Crystal, Symmetry, System, Method, Mean distance to the nearest neighbour [Å], Distance between the film's outermost nuclei [Å], Shortest distance between two atoms [Å]
Al2Mo (010), "Cmmm, #65", d_slab = 6.1 Å, DFT (PBE), 2.665, 4.418, 2.560